Relaxed structures from a DFT study of the B20 CoSi(001) / 7 atomic planes of N-terminated rock-salt TaN(111) / B20 CoSi(001) junction

They can include metastable forms and reference structures, such as a clean host or a free molecule. Learned potentials proposed many of the starting structures, and made any amorphous part.

The stack (100 Co, 48 N, 100 Si and 36 Ta atoms, net moment 8.9 μB), relaxed in r2SCAN under constraints:
284
Lattice="6.2043 0 0 -3.1022 15.7141 0 0 0 44" pbc="T T F"
Co 4.65 0.257 6.5
Si 3.68 2.484 6.549
Co 1.548 3.4 6.5
Si 0.578 5.627 6.549
Co 4.65 6.543 6.5
Si 3.68 8.77 6.549
Co 1.548 9.686 6.5
Si 0.578 11.913 6.549
Co -1.554 12.829 6.5
Si -2.524 15.055 6.549
Co 2.201 0.913 7.411
Si -0.001 1.9 7.367
Co 5.304 4.056 7.411
Si 3.102 5.043 7.367
Co 2.201 7.199 7.411
Si -0.001 8.185 7.367
Co -0.901 10.341 7.411
Si 3.102 11.328 7.367
Co 2.201 13.484 7.411
Si -0.001 14.471 7.367
Co 0.003 0.002 8.679
Si 4.075 0.918 8.728
Co 3.105 3.145 8.679
Si 0.973 4.061 8.728
Co 0.003 6.288 8.679
Si 4.075 7.204 8.728
Co 3.105 9.431 8.679
Si 0.973 10.347 8.728
Co 0.003 12.573 8.679
Si -2.129 13.489 8.728
Si 1.552 1.503 9.546
Si 4.654 4.645 9.546
Si 1.552 7.788 9.546
Si -1.55 10.931 9.546
Si 1.552 14.074 9.546
Co 5.554 2.489 9.59
Co 2.452 5.632 9.59
Co -0.65 8.775 9.59
Co 2.452 11.918 9.59
Co -0.65 15.061 9.59
Co 4.65 0.243 10.882
Si 3.679 2.464 10.917
Co 1.546 3.395 10.867
Si 0.578 5.617 10.911
Co 4.657 6.536 10.857
Si 3.683 8.773 10.903
Co 1.547 9.702 10.865
Si 0.58 11.924 10.934
Co -1.551 12.835 10.891
Si -2.523 15.04 10.943
Si 0.007 1.882 11.727
Si 3.11 5.044 11.722
Co 2.214 7.197 11.741
Si 0.009 8.184 11.707
Si 3.108 11.344 11.741
Co 2.198 0.895 11.786
Co 5.302 4.031 11.775
Co -0.905 10.359 11.783
Co 2.203 13.472 11.827
Si -0.005 14.476 11.762
Co 3.139 3.168 13.035
Co 0.029 6.289 13.019
Co 3.142 9.463 13.019
Co 0.018 0.015 13.078
Si 4.066 0.912 13.106
Si 0.984 4.081 13.07
Si 4.081 7.189 13.066
Si 0.979 10.369 13.075
Co 0.018 12.614 13.091
Si -2.133 13.491 13.184
Si 1.589 1.476 13.946
Co 5.542 2.5 13.931
Si 4.68 4.637 13.937
Co 2.463 5.61 13.947
Si 1.597 7.757 13.867
Co -0.661 8.785 13.872
Si -1.534 10.914 13.987
Co 2.45 11.893 14
Si 1.584 14.043 14.014
Co -0.672 15.046 14.074
Co 1.599 3.399 15.119
Co 4.639 6.515 15.144
Co 1.608 9.641 15.093
Co 4.666 0.282 15.167
Si 0.597 5.607 15.345
Si 3.7 8.71 15.348
Co -1.549 12.786 15.293
Si 3.709 2.543 15.395
Si 0.574 11.849 15.386
Si -2.575 15.021 15.498
Si 0.041 8.025 15.882
Si 0.036 1.86 16.014
Co 2.134 7.132 16.092
Co -0.745 10.111 16.145
Co 2.192 1.019 16.241
Co -0.771 4.038 16.155
Si 3.157 4.96 16.191
Si 0.082 14.423 16.16
Si 3.171 10.997 16.293
Co 2.115 13.249 16.29
N -0.135 15.207 17.76
N -0.075 4.713 17.896
N 3.054 4.726 17.984
N 4.68 7.439 18.032
N 1.516 7.534 17.951
N 0.084 10.245 17.959
N 2.964 10.323 18.011
N 1.542 2.089 18.084
N 1.572 12.758 18.123
N 4.669 2.113 18.15
N -1.512 12.765 18.234
N 3.106 15.288 18.282
Ta -1.551 9.328 18.5
Ta 3.082 6.596 18.773
Ta 3.089 1.229 19.081
Ta 4.693 3.92 19.099
Ta 1.405 3.992 19.122
Ta 0.016 11.93 19.121
Ta 1.449 14.563 19.083
Ta 0.007 1.383 19.177
Ta 0.018 6.527 19.156
Ta 1.513 9.215 19.169
Ta -1.507 14.533 19.241
Ta 3.157 11.976 19.334
N -0.18 8.444 20.15
N -1.504 10.82 20.227
N 3.058 3.053 20.325
N 4.483 5.816 20.288
N 3.108 8.354 20.311
N 1.707 5.721 20.372
N 1.543 11.001 20.509
N 1.463 0.495 20.573
N 4.708 0.469 20.609
N 0.045 2.984 20.551
N 0.081 13.574 20.601
N 3.09 13.708 20.55
Ta -0.083 4.88 21.473
Ta 1.414 7.495 21.505
Ta -1.483 7.575 21.58
Ta -0.094 10.049 21.647
Ta 3.233 4.773 21.711
Ta 3.261 10.127 21.669
Ta -1.556 12.563 21.747
Ta 1.731 2.186 21.825
Ta 4.556 2.287 21.769
Ta -0.055 15.462 21.811
Ta 1.721 12.723 21.955
Ta 3.103 15.249 21.976
N 3.127 6.65 22.773
N 1.61 9.184 22.831
N 1.509 4.036 22.883
N 0.018 6.502 22.89
N 4.767 4.101 23.048
N 0.005 11.8 23.027
N -0.016 1.43 23.095
N -1.549 9.329 23.078
N -1.432 14.355 23.068
N 1.457 14.552 23.091
N 3.349 1.31 23.189
N 3.343 11.74 23.196
Ta 1.623 10.883 24.141
Ta 1.706 5.765 24.175
Ta 0.015 8.305 24.179
Ta 1.695 0.586 24.337
Ta 3.125 3.114 24.281
Ta 0.067 3.217 24.325
Ta 3.195 8.235 24.252
Ta 3.118 13.609 24.307
Ta 4.756 5.883 24.375
Ta 0.176 13.579 24.454
Ta 4.874 0.36 24.655
Ta -1.525 10.933 24.804
N 1.571 7.525 25.148
N 3.169 4.927 25.176
N 0.113 10.033 25.27
N 0.03 15.342 25.346
N 1.589 2.393 25.437
N 4.715 2.365 25.426
N 3.069 9.991 25.438
N -1.443 12.774 25.413
N 0.187 5.064 25.501
N 1.594 12.505 25.474
N 4.686 7.644 25.611
N -2.835 15.287 25.709
Si 4.312 2.129 27.181
Si 1.041 5.073 27.193
Co -1.032 6.179 27.225
Co 2.138 9.558 27.16
Si 1.224 11.873 27.162
Co 2.06 2.966 27.262
Si 4.293 8.329 27.263
Co -1.036 12.62 27.297
Si -1.976 14.755 27.319
Co 2.12 15.69 27.344
Si 3.518 4.708 27.911
Si 0.558 7.901 28.009
Si 0.45 1.625 28.11
Co -0.393 10.042 28.061
Si 3.574 11.17 28.057
Si 0.482 14.231 28.07
Co 2.678 0.624 28.244
Co 2.684 6.87 28.19
Co -0.484 3.721 28.282
Co 2.694 13.275 28.325
Co 3.608 9.187 29.345
Co 3.56 2.88 29.432
Si 1.44 3.754 29.448
Co 0.483 5.992 29.375
Si 4.566 6.895 29.435
Si 1.459 10.087 29.405
Co 0.495 12.286 29.429
Si 4.556 0.63 29.477
Si -1.613 13.216 29.496
Co -2.602 15.473 29.495
Si 2.033 1.239 30.32
Si 5.094 4.384 30.308
Co 2.884 5.331 30.331
Si 2.014 7.517 30.253
Co -0.197 8.503 30.297
Si -1.055 10.664 30.251
Co 2.906 11.629 30.345
Si 1.991 13.808 30.348
Co -0.219 2.198 30.382
Co -0.196 14.793 30.38
Co 2.02 3.141 31.607
Si 1.03 5.369 31.647
Co -1.088 6.288 31.601
Si 4.149 8.505 31.635
Co 2.028 9.41 31.57
Co -1.08 12.547 31.625
Co 2.021 15.711 31.626
Si 4.138 2.226 31.677
Si 1.043 11.634 31.663
Si -2.055 14.779 31.693
Co 2.674 0.656 32.533
Si 0.475 1.64 32.5
Co -0.434 3.799 32.519
Si 3.57 4.785 32.475
Co 2.666 6.939 32.503
Si 0.47 7.919 32.455
Co -0.43 10.064 32.513
Si 3.579 11.053 32.47
Co 2.659 13.211 32.532
Si 0.467 14.205 32.492
Co 3.57 2.88 33.803
Co 0.468 6.023 33.803
Co 3.57 9.166 33.803
Co 0.468 12.309 33.803
Co -2.634 15.452 33.803
Si 4.54 0.653 33.852
Si 1.438 3.796 33.852
Si 4.54 6.939 33.852
Si 1.438 10.082 33.852
Si -1.664 13.225 33.852
Si 2.017 1.238 34.67
Co -0.185 2.225 34.714
Si 5.119 4.381 34.67
Co 2.917 5.367 34.714
Si 2.017 7.523 34.67
Co -0.185 8.51 34.714
Si -1.086 10.666 34.67
Co 2.917 11.653 34.714
Si 2.017 13.809 34.67
Co -0.185 14.796 34.714
Si 4.145 2.219 36.03
Co 2.013 3.135 35.981
Si 1.043 5.362 36.03
Co -1.089 6.278 35.981
Si 4.145 8.505 36.03
Co 2.013 9.421 35.981
Si 1.043 11.648 36.03
Co -1.089 12.564 35.981
Si -2.059 14.791 36.03
Co 2.013 15.707 35.981
Si 0.464 1.635 36.848
Si 3.566 4.778 36.848
Si 0.464 7.921 36.848
Si 3.566 11.063 36.848
Si 0.464 14.206 36.848
Co 2.666 0.648 36.893
Co -0.436 3.791 36.893
Co 2.666 6.934 36.893
Co -0.436 10.077 36.893
Co 2.666 13.22 36.893

One of the parted halves (50 Co, 48 N, 50 Si and 36 Ta atoms), relaxed in r2SCAN with the first 40 atoms held:
184
Lattice="6.2043 0 0 -3.1022 15.7141 0 0 0 44" pbc="T T F"
Si 3.379 0.116 33.826
Co 2.409 2.343 33.777
Si 0.277 3.259 33.826
Co -0.693 5.486 33.777
Si 3.379 6.402 33.826
Co 2.409 8.629 33.777
Si 0.277 9.545 33.826
Co -0.693 11.771 33.777
Si 3.379 12.687 33.826
Co 2.409 14.914 33.777
Si 0.856 0.701 34.644
Si 3.958 3.843 34.644
Si 0.856 6.986 34.644
Si 3.958 10.129 34.644
Si 0.856 13.272 34.644
Co 4.858 1.687 34.688
Co 1.756 4.83 34.688
Co -1.347 7.973 34.688
Co 1.756 11.116 34.688
Co -1.346 14.259 34.688
Si 2.984 1.682 36.005
Co 0.852 2.598 35.956
Si -0.118 4.825 36.005
Co 3.954 5.741 35.956
Si 2.984 7.968 36.005
Co 0.852 8.884 35.956
Si -0.118 11.111 36.005
Co -2.251 12.027 35.956
Si 2.984 14.253 36.005
Co 0.852 15.169 35.956
Si 5.508 1.098 36.823
Si 2.405 4.241 36.823
Si -0.697 7.383 36.823
Si 2.405 10.526 36.823
Si -0.697 13.669 36.823
Co 1.505 0.111 36.867
Co 4.607 3.254 36.867
Co 1.505 6.397 36.867
Co -1.598 9.539 36.867
Co 1.505 12.682 36.867
N -1.146 6.916 15.983
Ta 3.399 5.834 16.555
Ta -1.15 8.792 16.734
Ta 0.323 11.802 16.757
Ta 0.542 6.253 16.866
Ta 0.4 1.182 16.971
N 0.418 9.9 17.056
Ta 3.359 1.206 17.177
N 5.018 2.212 17.307
N 2.335 7.172 17.308
N 3.469 9.726 17.39
N -1.259 12.51 17.522
N 1.899 12.507 17.513
N -2.823 15.148 17.619
N 0.283 15.095 17.586
N 1.794 2.076 17.907
N 3.368 4.53 17.918
N 0.295 4.812 18.058
Ta 1.671 8.741 18.256
Ta 3.458 11.42 18.311
Ta -1.262 14.34 18.806
Ta 1.854 14.35 18.773
Ta 4.964 3.808 19.047
Ta 1.812 3.769 19.09
N 0.367 8.054 19.749
N 1.888 10.621 19.695
N 3.28 8.075 19.787
N -1.368 10.753 19.814
N 3.372 13.252 19.856
N 0.268 13.368 19.85
N 1.867 0.168 20.135
N 4.799 0.191 20.089
N 0.251 2.844 20.198
N 3.342 2.958 20.359
N 4.914 5.245 20.403
N 1.825 5.197 20.534
Ta -1.325 7.235 20.686
Ta 0.225 9.969 20.791
Ta 1.857 7.132 20.878
Ta 3.342 10 21.122
Ta 4.92 1.822 21.236
Ta -1.28 12.502 21.166
Ta 1.738 12.582 21.157
Ta -2.896 15.062 21.228
Ta 1.729 1.726 21.449
Ta 0.15 14.852 21.451
Ta 0.223 4.736 21.873
N -1.285 8.913 22.01
N 0.266 11.481 22.009
Ta 3.297 4.517 22.083
N 0.199 6.701 22.105
N 1.807 8.95 22.087
N 3.442 6.574 22.199
N 3.323 11.58 22.328
N 3.379 0.967 22.536
N 1.648 3.467 22.587
N 4.968 3.517 22.557
N -1.386 14.115 22.605
N 1.826 14.139 22.582
N 0.191 1.058 22.709
Ta 0.335 8.304 23.433
Ta 3.363 8.27 23.437
Ta 3.407 13.104 23.697
Ta 4.824 0.22 23.791
N 0.332 5.008 24.093
Ta 0.119 3.016 24.24
N 3.216 4.793 24.321
N 0.396 9.984 24.442
N 1.793 7.385 24.473
N 3.254 9.837 24.605
N -1.227 7.762 24.671
N 1.62 12.531 24.752
N 4.748 1.896 24.879
Ta 4.878 5.799 24.978
N 1.7 2.222 25.155
N -1.669 12.116 25.156
N -2.875 14.837 25.232
N 0.333 15.083 25.223
Ta 1.737 5.774 25.472
Ta -1.215 10.042 25.539
Ta 1.832 10.786 25.547
Ta 3.54 3.211 25.648
Ta 1.758 0.314 25.678
Ta 0.03 13.135 25.657
Si 2.984 14.302 26.993
Co 1.057 2.65 27.092
Si -0.197 4.771 27.123
Co -2.124 12.053 27.173
Co 3.884 5.739 27.263
Si 3.023 7.917 27.346
Co 0.787 15.158 27.284
Co 0.914 8.916 27.392
Si 0.052 11.092 27.498
Si 3.182 1.584 27.612
Si 5.58 1.092 27.951
Si 2.36 4.25 28.019
Si -0.702 7.335 27.953
Co 1.472 0.085 28.142
Co 1.494 6.393 28.147
Co -1.561 9.464 28.132
Si 2.528 10.515 28.088
Co 1.566 12.731 28.056
Si -0.77 13.668 28.123
Co 4.653 3.238 28.172
Si 0.294 3.274 29.42
Co -0.71 5.484 29.381
Si 3.385 12.693 29.418
Co 2.4 14.908 29.373
Si 3.367 0.052 29.514
Co 2.371 2.354 29.487
Si 3.367 6.41 29.477
Co 2.454 8.621 29.484
Si 0.299 9.512 29.505
Co -0.692 11.76 29.477
Si 0.879 13.278 30.246
Si 0.808 0.704 30.284
Co 4.843 1.672 30.316
Si 3.949 3.857 30.269
Co 1.736 4.836 30.313
Si 0.832 6.987 30.273
Co -1.342 7.965 30.347
Si 3.981 10.126 30.297
Co 1.777 11.122 30.304
Co -1.363 14.257 30.329
Co 0.835 2.611 31.603
Si -0.125 4.823 31.636
Co 3.954 5.738 31.598
Co 0.855 8.882 31.624
Co -2.254 12.037 31.596
Si 2.976 14.252 31.637
Co 0.851 15.161 31.613
Si 2.979 1.683 31.656
Si 2.99 7.957 31.666
Si -0.104 11.107 31.655
Co 1.494 0.111 32.498
Si 5.5 1.104 32.459
Co 4.599 3.254 32.496
Si 2.397 4.242 32.456
Co 1.498 6.393 32.502
Si -0.695 7.382 32.469
Co -1.597 9.542 32.51
Si 2.408 10.531 32.458
Co 1.503 12.681 32.491
Si -0.701 13.666 32.463

One of the parted halves (50 Co, 48 N, 50 Si and 36 Ta atoms), relaxed in r2SCAN with the first 40 atoms held:
184
Lattice="6.2043 0 0 -3.1022 15.7141 0 0 0 44" pbc="T T F"
Si 3.379 0.116 33.826
Co 2.409 2.343 33.777
Si 0.277 3.259 33.826
Co -0.693 5.486 33.777
Si 3.379 6.402 33.826
Co 2.409 8.629 33.777
Si 0.277 9.545 33.826
Co -0.693 11.771 33.777
Si 3.379 12.687 33.826
Co 2.409 14.914 33.777
Si 0.856 0.701 34.644
Si 3.958 3.843 34.644
Si 0.856 6.986 34.644
Si 3.958 10.129 34.644
Si 0.856 13.272 34.644
Co 4.858 1.687 34.688
Co 1.756 4.83 34.688
Co -1.347 7.973 34.688
Co 1.756 11.116 34.688
Co -1.346 14.259 34.688
Si 2.984 1.682 36.005
Co 0.852 2.598 35.956
Si -0.118 4.825 36.005
Co 3.954 5.741 35.956
Si 2.984 7.968 36.005
Co 0.852 8.884 35.956
Si -0.118 11.111 36.005
Co -2.251 12.027 35.956
Si 2.984 14.253 36.005
Co 0.852 15.169 35.956
Si 5.508 1.098 36.823
Si 2.405 4.241 36.823
Si -0.697 7.383 36.823
Si 2.405 10.526 36.823
Si -0.697 13.669 36.823
Co 1.505 0.111 36.867
Co 4.607 3.254 36.867
Co 1.505 6.397 36.867
Co -1.598 9.539 36.867
Co 1.505 12.682 36.867
N 1.848 7.05 17.234
N -1.309 7.059 17.263
N 3.365 9.796 17.284
N 0.286 4.365 17.398
N 3.382 4.381 17.428
N 0.259 9.76 17.395
N 1.834 1.844 17.468
N 4.957 1.837 17.473
N -1.29 12.406 17.498
N 1.782 12.383 17.45
N 0.232 14.938 17.531
N -2.831 14.961 17.536
Ta 0.276 6.212 17.997
Ta 1.868 8.755 18.129
Ta 3.354 11.46 18.192
Ta 0.315 1.014 18.343
Ta 3.418 1.03 18.336
Ta -1.335 8.722 18.307
Ta 0.243 11.431 18.304
Ta 1.898 3.644 18.413
Ta 4.909 3.664 18.398
Ta 1.821 14.132 18.397
Ta 3.397 6.216 18.494
Ta -1.266 14.1 18.599
N 0.29 7.934 19.485
N 1.719 5.369 19.6
N 5.03 5.353 19.606
N 3.279 8.217 19.582
N 3.354 2.668 19.724
N -1.347 10.669 19.671
N 1.841 10.68 19.665
N 4.88 0.108 19.771
N 1.853 0.173 19.769
N 0.281 2.692 19.763
N 3.277 13.221 19.815
N 0.311 13.25 19.756
Ta -1.39 7.114 20.715
Ta 1.853 7.163 20.792
Ta 0.268 4.686 21.006
Ta 0.309 9.688 20.953
Ta 4.976 1.803 21.105
Ta 3.317 10.021 21.1
Ta -1.291 12.455 21.128
Ta 1.708 1.721 21.231
Ta 1.682 12.512 21.195
Ta -2.863 15.133 21.177
Ta 0.013 14.825 21.282
N 0.228 11.424 21.946
N 0.221 6.39 22.019
N -1.347 8.872 22.006
N 5.035 3.647 22.136
N 3.384 6.33 22.054
N 1.867 8.963 22.14
N 1.629 3.611 22.182
N 3.384 1 22.276
N 3.301 11.576 22.316
N 1.782 14.192 22.434
N 0.285 1.074 22.628
Ta 3.327 4.498 22.596
N -1.371 14.067 22.556
Ta 0.324 8.102 23.274
Ta 3.283 8.151 23.385
Ta 4.844 0.252 23.576
Ta 3.393 13.14 23.636
Ta 0.236 2.954 23.833
N 1.807 7.224 24.437
N 3.265 4.741 24.516
N 0.239 4.753 24.505
N 0.417 9.773 24.453
N 4.822 2.063 24.634
N -1.259 7.705 24.619
N 3.234 9.742 24.554
N 1.597 12.493 24.667
N 1.698 2.296 25.043
N -1.671 12.094 25.071
N -2.865 14.86 25.149
N 0.312 15.129 25.106
Ta 4.926 5.876 25.184
Ta -1.225 10.015 25.463
Ta 1.81 10.727 25.462
Ta 1.76 0.376 25.621
Ta 0.02 13.153 25.552
Ta 3.574 3.064 25.713
Ta 1.727 5.752 25.663
Si 2.978 14.311 26.912
Co -2.131 12.055 27.102
Co 0.967 2.685 27.193
Co 0.779 15.145 27.22
Co 3.91 5.732 27.334
Si 3.032 7.93 27.346
Si -0.107 4.845 27.368
Co 0.918 8.899 27.373
Si 0.038 11.1 27.426
Si 3.094 1.544 27.596
Si 5.546 1.088 27.926
Si -0.69 7.359 28.013
Si 2.521 10.523 28.029
Co 1.561 12.732 28.009
Co 1.447 0.057 28.107
Si 2.371 4.229 28.076
Co -1.557 9.48 28.104
Si -0.769 13.654 28.057
Co 4.617 3.225 28.151
Co 1.533 6.417 28.234
Co 2.389 14.909 29.344
Si 0.279 3.241 29.446
Co -0.691 11.763 29.432
Si 3.382 12.695 29.373
Si 3.36 0.04 29.489
Co 2.387 2.333 29.505
Co -0.717 5.494 29.456
Si 3.374 6.431 29.535
Co 2.453 8.644 29.478
Si 0.303 9.529 29.484
Si 0.876 13.277 30.213
Si 0.808 0.686 30.272
Co 4.848 1.659 30.314
Si 3.95 3.843 30.292
Co 1.729 4.825 30.341
Si 0.835 7.003 30.318
Si 3.983 10.144 30.273
Co 1.779 11.132 30.283
Co -1.369 14.247 30.297
Co -1.335 7.989 30.36
Co 0.838 2.595 31.61
Co 3.95 5.737 31.622
Co 0.855 8.903 31.625
Si -0.104 11.119 31.638
Co -2.252 12.043 31.576
Si 2.975 14.249 31.623
Co 0.85 15.151 31.599
Si 2.983 1.666 31.66
Si -0.124 4.813 31.66
Si 2.99 7.974 31.67
Si 2.409 10.54 32.449
Si -0.702 13.663 32.449
Co 1.492 0.1 32.495
Si 5.501 1.093 32.456
Co 4.597 3.242 32.504
Si 2.397 4.237 32.467
Co 1.501 6.398 32.51
Si -0.695 7.392 32.478
Co -1.595 9.555 32.504
Co 1.504 12.684 32.482

One of the parted halves (50 Co and 50 Si atoms), relaxed in r2SCAN with the first 40 atoms held:
100
Lattice="6.2043 0 0 -3.1022 15.7141 0 0 0 44" pbc="T T F"
Co 0.514 0.257 5.185
Si -0.456 2.484 5.234
Co 3.616 3.4 5.185
Si 2.646 5.627 5.234
Co 0.514 6.543 5.185
Si -0.456 8.77 5.234
Co 3.616 9.686 5.185
Si 2.646 11.913 5.234
Co 0.514 12.829 5.185
Si -0.456 15.055 5.234
Co 4.269 0.913 6.096
Si 2.068 1.9 6.052
Co 1.167 4.056 6.096
Si 5.17 5.043 6.052
Co 4.269 7.199 6.096
Si 2.068 8.185 6.052
Co 1.167 10.341 6.096
Si -1.035 11.328 6.052
Co -1.935 13.484 6.096
Si 2.068 14.471 6.052
Co 2.071 0.002 7.364
Si -0.061 0.918 7.413
Co 5.173 3.145 7.364
Si 3.041 4.061 7.413
Co 2.071 6.288 7.364
Si -0.061 7.204 7.413
Co -1.031 9.431 7.364
Si 3.041 10.347 7.413
Co 2.071 12.573 7.364
Si -0.061 13.489 7.413
Si 3.62 1.503 8.231
Si 0.518 4.645 8.231
Si 3.62 7.788 8.231
Si 0.518 10.931 8.231
Si -2.585 14.074 8.231
Co 1.418 2.489 8.275
Co 4.52 5.632 8.275
Co 1.418 8.775 8.275
Co -1.684 11.918 8.275
Co 1.418 15.061 8.275
Co 0.511 6.548 9.55
Co 3.614 9.691 9.55
Co 0.511 12.834 9.55
Co 0.511 0.262 9.55
Si -0.459 2.488 9.599
Co 3.614 3.405 9.55
Si 2.643 5.63 9.599
Si -0.459 8.773 9.599
Si 2.644 11.916 9.599
Si -0.459 15.059 9.599
Co 4.267 0.916 10.446
Si 2.07 1.901 10.407
Co 1.165 4.059 10.446
Si 5.172 5.044 10.407
Co 4.267 7.202 10.446
Si 2.07 8.187 10.407
Co 1.165 10.345 10.446
Si -1.032 11.329 10.407
Co -1.938 13.487 10.446
Si 2.07 14.472 10.407
Co 2.079 0.015 11.728
Co 5.182 3.157 11.728
Co 2.079 6.3 11.728
Co -1.023 9.443 11.728
Co 2.079 12.586 11.728
Si -0.069 0.927 11.789
Si 3.034 4.07 11.79
Si -0.068 7.212 11.789
Si 3.034 10.355 11.789
Si -0.069 13.498 11.789
Si 3.628 1.505 12.591
Co 1.424 2.475 12.601
Si 0.526 4.648 12.591
Co 4.526 5.617 12.601
Si 3.628 7.791 12.591
Co 1.424 8.76 12.6
Si 0.526 10.934 12.591
Co -1.679 11.903 12.601
Si -2.577 14.077 12.591
Co 1.424 15.046 12.6
Co 0.553 0.279 13.885
Co 3.656 3.422 13.885
Co 0.553 6.565 13.885
Co 3.655 9.707 13.885
Co 0.553 12.85 13.885
Si -0.427 2.478 14.109
Si 2.675 5.621 14.108
Si -0.427 8.764 14.109
Si 2.675 11.907 14.109
Si -0.427 15.049 14.109
Co 4.27 0.87 14.664
Si 2.154 1.857 14.705
Co 1.168 4.013 14.663
Si -0.947 5 14.705
Co 4.27 7.156 14.663
Si 2.154 8.142 14.705
Co 1.168 10.298 14.663
Si -0.948 11.285 14.705
Co -1.935 13.441 14.663
Si 2.154 14.428 14.705

One of the parted halves (50 Co and 50 Si atoms, net moment 1.8 μB), relaxed in r2SCAN with the first 40 atoms held:
100
Lattice="6.2043 0 0 -3.1022 15.7141 0 0 0 44" pbc="T T F"
Co 0.514 0.257 5.185
Si -0.456 2.484 5.234
Co 3.616 3.4 5.185
Si 2.646 5.627 5.234
Co 0.514 6.543 5.185
Si -0.456 8.77 5.234
Co 3.616 9.686 5.185
Si 2.646 11.913 5.234
Co 0.514 12.829 5.185
Si -0.456 15.055 5.234
Co 4.269 0.913 6.096
Si 2.068 1.9 6.052
Co 1.167 4.056 6.096
Si 5.17 5.043 6.052
Co 4.269 7.199 6.096
Si 2.068 8.185 6.052
Co 1.167 10.341 6.096
Si -1.035 11.328 6.052
Co -1.935 13.484 6.096
Si 2.068 14.471 6.052
Co 2.071 0.002 7.364
Si -0.061 0.918 7.413
Co 5.173 3.145 7.364
Si 3.041 4.061 7.413
Co 2.071 6.288 7.364
Si -0.061 7.204 7.413
Co -1.031 9.431 7.364
Si 3.041 10.347 7.413
Co 2.071 12.573 7.364
Si -0.061 13.489 7.413
Si 3.62 1.503 8.231
Si 0.518 4.645 8.231
Si 3.62 7.788 8.231
Si 0.518 10.931 8.231
Si -2.585 14.074 8.231
Co 1.418 2.489 8.275
Co 4.52 5.632 8.275
Co 1.418 8.775 8.275
Co -1.684 11.918 8.275
Co 1.418 15.061 8.275
Co 0.514 0.25 9.553
Si -0.456 2.478 9.612
Co 3.613 3.395 9.554
Si 2.645 5.617 9.614
Co 0.511 6.533 9.551
Si -0.46 8.752 9.601
Co 3.589 9.66 9.563
Si 2.644 11.91 9.607
Co 0.507 12.82 9.556
Si -0.453 15.051 9.613
Si 2.07 1.895 10.416
Si 5.172 5.033 10.414
Si 2.058 8.162 10.426
Si -1.037 11.333 10.41
Si 2.068 14.468 10.414
Co 4.269 0.909 10.463
Co 1.165 4.048 10.462
Co 4.27 7.198 10.466
Co 1.169 10.317 10.466
Co -1.935 13.479 10.464
Co 2.073 0.018 11.74
Co 5.174 3.158 11.741
Co -1.035 9.453 11.711
Co 2.072 12.587 11.736
Si -0.076 0.913 11.809
Si 3.025 4.054 11.81
Co 2.075 6.29 11.751
Si -0.074 7.183 11.805
Si 3.018 10.347 11.818
Si -0.075 13.484 11.81
Si 3.619 1.493 12.617
Co 1.415 2.46 12.624
Si 0.516 4.634 12.617
Co 4.52 5.604 12.62
Si 3.61 7.777 12.616
Co 1.382 8.745 12.615
Si 0.513 10.922 12.623
Co -1.685 11.882 12.624
Si -2.586 14.064 12.618
Co 1.416 15.031 12.621
Co 0.562 0.251 13.897
Co 3.664 3.393 13.899
Co 0.568 6.542 13.902
Co 3.664 9.675 13.891
Co 0.566 12.819 13.897
Si -0.401 2.476 14.171
Si 2.703 5.617 14.166
Si -0.402 8.768 14.184
Si 2.705 11.907 14.181
Si -0.401 15.05 14.168
Co 4.289 0.862 14.726
Co 1.183 4.01 14.729
Co 4.29 7.152 14.727
Co 1.18 10.299 14.744
Co -1.913 13.437 14.723
Si 2.143 1.869 14.774
Si -0.962 5.011 14.767
Si 2.14 8.159 14.775
Si -0.96 11.308 14.788
Si 2.146 14.438 14.774
